DFT results

Formula & Space group & Case & Method & Mean atomic volume [Å3/atom] \\
\hline
Cu$_4$O$_5$W & #82 & - & r²SCAN & 14.1 \\
GaNO$_4$Sn & #7 & - & r2SCAN+rVV10 & 12.3 \\
FeCoSi & P-62m & - & r²SCAN & 11.4 \\
AlFe$_2$Ru$_7$Ti$_4$ & #166 & - & r²SCAN & 13.9 \\
CrScSi & #129 & - & r²SCAN & 17.1 \\
SrAu4S3 & R-3c & - & r²SCAN & 22.7 \\
Ge$_2$HfN$_5$Sc & #62 & - & r²SCAN & 13.3 \\
Mg2TaO4 & P2 & no spin & r²SCAN & 11.3 \\
Si$_3$V$_4$Zn & #140 & - & r²SCAN & 13.1 \\
Mg$_2$O$_4$Zr & #91 & - & r2SCAN+U & 11.9 \\
SnMoO3 & P21/c & - & r2SCAN+rVV10 & 14.2 \\
H$_8$MgOs & #82 & - & r²SCAN & 7.8 \\
CdCeH$_7$Sc & #12 & - & r2SCAN+rVV10 & 11.4 \\
Ge$_2$SiSr$_2$ & #63 & - & r²SCAN & 25.9 \\
palladium monocarbide & #65 & - & r2SCAN+rVV10 & 15.4 \\
BMn$_3$Sn & #221 & - & r²SCAN & 14.5 \\